First-principles data

gaseous GaBr3(NHMe2), name: tribromo(dimethylamine)gallium by binary-encounter-Bethe (BEB) theory on Hartree-Fock orbitals with an ωB97M-V threshold (remark: this method missed its lab check) -> maximum of the total ionization cross section σ_ion(E) for electron collisions 21.6 Å²
gaseous MoF5(hmds), name: (bis(trimethylsilyl)amido)pentafluoromolybdenum by binary-encounter-Bethe (BEB) theory on Hartree-Fock orbitals with an ωB97M-V threshold (remark: not checked against measurements) -> maximum of the total ionization cross section σ_ion(E) for electron collisions 30.2 Å², E(σ_max) for electron-impact ionization 88 eV
gaseous RhO(OH)2, name: dihydroxooxorhodium by binary-encounter-Bethe (BEB) theory on G0W0 levels//ωB97X-D3(BJ) (remark: not checked against measurements) -> maximum of the total ionization cross section σ_ion(E) for electron collisions 11.0 Å², E(σ_max) for electron-impact ionization 92 eV
gaseous BBr2(SH), name: dibromo(sulfanyl)borane by binary-encounter-Bethe (BEB) theory on G0W0 levels//ωB97X-D3(BJ) (remark: this method missed its lab check) -> maximum of the total ionization cross section σ_ion(E) for electron collisions 14.2 Å²
gaseous MoO2Me, name: methyldioxomolybdenum by binary-encounter-Bethe (BEB) theory on G0W0 levels//ωB97X-D3(BJ) (remark: not checked against measurements) -> maximum of the total ionization cross section σ_ion(E) for electron collisions 11.2 Å², E(σ_max) for electron-impact ionization 83 eV
gaseous Sn(iPr)(NMe2), name: (dimethylamido)(isopropyl)tin by binary-encounter-Bethe (BEB) theory on Hartree-Fock orbitals with an ωB97M-V threshold (remark: this method missed its lab check) -> maximum of the total ionization cross section σ_ion(E) for electron collisions 20.4 Å²
gaseous mmp, name: 1-methoxy-2-methyl-2-propoxyl radical by binary-encounter-Bethe (BEB) theory on G0W0 levels//ωB97X-D3(BJ) (remark: this method missed its lab check) -> maximum of the total ionization cross section σ_ion(E) for electron collisions 17.3 Å²
gaseous Zn(NHtBu), name: (tert-butylamido)zinc by binary-encounter-Bethe (BEB) theory on Hartree-Fock orbitals with an ωB97M-V threshold (remark: this method missed its lab check) -> maximum of the total ionization cross section σ_ion(E) for electron collisions 16.0 Å²